r2SCAN+D3(BJ)-ATM gives a neutral gallium self-interstitial in GaBP2 (Pmc21, orthorhombic) (32-atom cell, from the pure elements) an E_f of 3.94 eV.
PET-OMat-S (machine-learned potential) gives the NbRhCoGa(110) surface (F-43m, cubic) (4.3 Å film) a surface energy γ of 1.65 J/m2.
GGA-PBEsol predicts that RbBr4 (P1, triclinic) has a theoretical largest gap near EF of 1.782 eV and a theoretical gap between the highest occupied and lowest unoccupied levels of 1.782 eV.
r2SCAN+SOC predicts that neutral carbon in an interstitial position in In4Bi3 (R-3, rhombohedral) (28-atom cell) has a mean density of states in a window of roughly ±0.4 eV centred on EF of 0.437 states/eV per atom.
optPBE-vdW gives Sr4In2Au6Sn3Ge5 (Fmm2, orthorhombic) a theoretical band-gap energy of 0.00 eV.
OFR2 predicts that neutral oxygen in an interstitial position in Ga6PAs2Sb3 (P3m1, trigonal) (48-atom cell, from the pure elements) (remark: doubtful: it includes the strain energy of another functional's geometry) has an E_f of -1.27 eV.
GGA-PBEsol gives the La2Pd6B(0001) surface (P-3m1, trigonal) (5.3 Å film) a mean density of states in a window of roughly ±0.2 eV centred on EF of 0.345 states/eV per atom.
GGA-PBEsol predicts that the Pb4SnSSe4(100) surface (I4/m, tetragonal) (9.5 Å film) has an IP of 4.53 eV.
TASK gives Ba substituting for La in CsRbLa2O4 (P-6m2) (1 in 8) a net spin magnetisation per cell of 1.032 μB and a maximum local spin moment of 0.139 μB.
r²SCAN gives a tungsten substitutional on chromium in V3Cr2 (I4/mmm, tetragonal) (1 in 10) a mean density of states in a window of roughly ±0.4 eV centred on EF of 1.162 states/eV per atom.
HSE predicts that the (11-20) surface of CsAgSnCl6 (P312) (13.6 Å film) has a theoretical band-gap energy of 3.06 eV.
PBEsol+DMFT predicts that a neutral Zn-on-S antisite (next to 3 Cr and 1 Zn) in Cr4ZnGaS8 (I-4m2) (28-atom cell) has a largest long-lived d-shell local moment in the paramagnetic state of 3.751 μB and a largest unscreened (instantaneous) d-shell local moment of 3.892 μB.
HSE predicts that a neutral Ca vacancy (next to 9 Ca and 3 Mg) in Ca5Mg (P-62m) (36-atom cell) has a mean density of states in a window of roughly ±0.4 eV centred on EF of 0.824 states/eV per atom.
LDA predicts that the ZrTiN(100) surface (Pmn21, orthorhombic) (4.7 Å film) has a work function of 3.01 eV.
GGA-PBEsol predicts that the SrCoO6At(11-20) surface (P312, trigonal) (5.2 Å film) has a surface energy γ of 0.65 J/m2.
r²SCAN predicts that Mo2MnV2Co (C2/m, monoclinic) has a vt (polycrystal) of 3.325 km/s and a Debye temperature derived from elastic moduli of 472.9 K.